DFT results

compound  case  theory  remark  result
Si–N bond cleavage by HF together with H₃O⁺ in the silicon nitride cluster model Si(NH₂)₃-NHSi(OH)₃ in aqueous solution  3 further explicit waters, etchant at 1 mol/L, its parts already together, an alternative to the lowest path found, associative path  ωB97M-V/C-PCM//B3LYP-D4  this method missed its lab check; ωB97M-V's Si-N barriers are far below those from measured etch rates  activation free energy at 25 °C (largest rise from the reactants or any earlier minimum) 111.5 kJ mol⁻¹
cleavage of the Ge–F bond in Ge(OH)₃-F by aqueous H₃PO₄  3 further explicit waters, etchant at 1 mol/L, associative path  ωB97M-V/C-PCM//B3LYP-D4  this method missed its lab check  activation free energy at 25 °C (largest rise from the reactants or any earlier minimum) 42.4 kJ mol⁻¹; base-10 logarithm of the per-bond Eyring rate in s⁻¹ at 25 °C and an etchant concentration of 1 mol L⁻¹ 5.4
the aqueous cleavage of the Si-O bond of Si(CH3)3-OSiH3 (a cluster model of a low-k organosilicate) by HCl  3 further explicit waters, etchant at 1 mol/L, its parts already together, direct path with no adduct  r2SCAN-D4/SMD//B3LYP-D4  this method missed its lab check  activation free energy at 25 °C (largest rise from the reactants or any earlier minimum) 100.2 kJ mol⁻¹; log10 k (Eyring, per bond, k in s⁻¹, 25 °C, 1 M preassociated etchant) -4.8
aqueous cleavage of the Si-O bond of Si(OSiH3)2(OH)-OSiH3 (a cluster model of SiO2) by water (helped by acetic acid)  3 further explicit waters, etchant at 1 mol/L, associative path  ωB97M-V/C-PCM//B3LYP-D4  this method missed its lab check  activation free energy at 25 °C (largest rise from the reactants or any earlier minimum) 90.3 kJ mol⁻¹; base-10 logarithm of the per-bond Eyring rate in s⁻¹ at 25 °C and an etchant concentration of 1 mol L⁻¹ -3.0
aqueous-phase reaction of HF with SiH₂(SiH₃)-SiH₃ (Si cluster model) that breaks the Si-Si bond  no further explicit waters, etchant at 1 mol/L, direct path with no adduct  ωB97M-V/C-PCM//B3LYP-D4  this method missed its lab check  activation free energy at 25 °C (largest rise from the reactants or any earlier minimum) 191.1 kJ mol⁻¹; base-10 logarithm of the per-bond Eyring rate in s⁻¹ at 25 °C and an etchant concentration of 1 mol L⁻¹ -20.7
the aqueous cleavage of the Si-O bond of SiF3-OPO(OH)2 (a cluster model of phosphosilicate glass) by water  3 further explicit waters, in pure water, associative path  ωB97M-V/C-PCM//B3LYP-D4  this method missed its lab check  activation free energy at 25 °C (largest rise from the reactants or any earlier minimum) 12.3 kJ mol⁻¹; log10 of the reaction rate per bond in 1/s from the Eyring equation for pure water at 25 °C 10.6
Ge–H bond-breaking reaction of SiGe with HF in aqueous media (cluster model: Ge(SiH₃)₂(OH)–H)  3 further explicit waters, etchant at 1 mol/L, associative path  ωB97M-V/SMD//B3LYP-D4  this method missed its lab check; ωB97M-V's barriers for Ge and SiGe are far above those from measured etch rates  activation free energy at 25 °C (largest rise from the reactants or any earlier minimum) 125.9 kJ mol⁻¹; base-10 logarithm of the per-bond Eyring rate in s⁻¹ at 25 °C and an etchant concentration of 1 mol L⁻¹ -9.3; log10 of the bimolecular Eyring rate constant per bond (L mol⁻¹ s⁻¹, 25 °C, dilute limit) -9.3
the aqueous oxidation of the Ge-H bond of GeH(SiH3)(OH)-H (a cluster model of SiGe) by HO2⁻  3 further explicit waters, etchant at 1 mol/L, an alternative to the lowest path found, one-step oxidation  DLPNO-CCSD(T)/CBS//B3LYP-D4 plus ωB97M-V/SMD solvation  this method missed its lab check; ωB97M-V's barriers for Ge and SiGe are far above those from measured etch rates  activation free energy at 25 °C (largest rise from the reactants or any earlier minimum) 109.4 kJ mol⁻¹
hydrolytic cleavage in water of the germanium–hydrogen bond of germanium modeled as a GeH(GeH₃)₂–H cluster  1 further explicit water, in pure water, direct path with no adduct  LC-ωPBE-D3(BJ)/SMD//B3LYP-D4  this method missed its lab check; ωB97M-V's barriers for Ge and SiGe are far above those from measured etch rates  activation free energy at 25 °C (largest rise from the reactants or any earlier minimum) 220.4 kJ mol⁻¹; log10 of the reaction rate per bond in 1/s from the Eyring equation for pure water at 25 °C -25.8
the aqueous cleavage of the Si-O bond of Si(OSiH3)2F-OSiH3 (a cluster model of SiO2) by NH2O⁻  3 further explicit waters, etchant at 1 mol/L, an alternative to the lowest path found, associative path  LC-ωPBE-D3(BJ)/SMD//B3LYP-D4  this method missed its lab check  activation free energy at 25 °C (largest rise from the reactants or any earlier minimum) 56.9 kJ mol⁻¹
neutral aqueous hydrolysis of SiH(OH)₂–GeH₃ (a cluster mimicking SiGe) at the Si–Ge bond  3 further explicit waters, in pure water, a second alternative to the lowest path found, associative path  ωB97M-V/SMD//B3LYP-D4  this method missed its lab check; ωB97M-V's barriers for Ge and SiGe are far above those from measured etch rates  activation free energy at 25 °C (largest rise from the reactants or any earlier minimum) 88.3 kJ mol⁻¹
rupture of the silicon–carbon bond of the low-k organosilicate model compound Si(CH₃)₃-CH₃ by the F⁻ anion in an aqueous medium  3 further explicit waters, etchant at 1 mol/L, direct path with no adduct  r2SCAN-D4/SMD//B3LYP-D4  this method missed its lab check; B3LYP-D4 and ωB97M-V disagree, so the saddle may be misplaced  activation free energy at 25 °C (largest rise from the reactants or any earlier minimum) 187.3 kJ mol⁻¹; base-10 logarithm of the per-bond Eyring rate in s⁻¹ at 25 °C and an etchant concentration of 1 mol L⁻¹ -20.0